SrAsH (R3m, rhombohedral) | r2SCAN meta-GGA | electron effective mass 0.38 m_e